Calculated properties

crystal  symmetry  system  method  remark  surface energy per unit area [J/m^2]  measured
anatase-type ZrO<sub>2</sub>  -  (213)-oriented surface  DFT (r2SCAN)  -  1.2  ZrO2 (phase not stated): mean surface energy 0.6 J/m²
Fe2Co3Ge  P-3m1  (11-20) surface  DFT (r2SCAN)  -  2.2  -
BiTaO5  Cc  (111) surface  DFT (r2SCAN)  may be polar  0.8  -
K<sub>8</sub>Pb<sub>2</sub>O<sub>7</sub>(O<sub>2</sub>)  No. 1  (11-1)-oriented surface  DFT (r2SCAN)  -  0.4  -
Mn<sub>5</sub>BeB<sub>2</sub>  No. 140  (110)-oriented surface  DFT (r2SCAN)  -  2.5  -
Ti<sub>3</sub>V<sub>2</sub>Os<sub>3</sub>  No. 166  (01-12)-oriented surface  DFT (r2SCAN)  -  3.1  -
MgAgIn3Bi4  P-43m  (100) surface  r2SCAN+rVV10  -  0.4  -
Li<sub>2</sub>Mn<sub>2</sub>GaTe<sub>5</sub>  No. 1  (201)-oriented surface  DFT (r2SCAN)  -  0.4  -
Au3TaSe4  P-43m  (111) surface  r2SCAN+rVV10  may be polar  0.6  -
Ti<sub>2</sub>GaB<sub>2</sub>  No. 187  (11-20)-oriented surface  DFT (r2SCAN)  -  2.5  -
PrH3  C2/m  (11-1) surface  DFT (PBEsol)  -  0.7  -
Ca<sub>6</sub>CoPd<sub>8</sub>Si<sub>3</sub>  No. 12  (130)-oriented surface, no spin  DFT (PBEsol)  -  1.1  -